{"formula": "monoclinic HfO2", "sg": "P21/c", "case": "La on Hf's site next to interstitial H, net spin 1 μB at charge +1 and 0 μB at charge 0, in a metastable form at charge 0", "xc": "DD-r2SCAN", "remark": "such values missed their lab check", "effective vibrational quantum ħΩ at charge +1 along the generalized coordinate Q between charge states +1 and 0 [meV]": 26, "reorganisation energy λ for q = 0, starting at the q = +1 equilibrium geometry [eV]": 1.62, "dimensionless Huang–Rhys coupling constant S for the defect relaxing in charge state 0 from its charge +1 geometry": 51, "effective vibrational quantum ħΩ at charge 0 along the generalized coordinate Q between charge states +1 and 0 [meV]": 28, "emission bandwidth at 0 K for electron capture by a center of charge +1 [eV]": 0.61}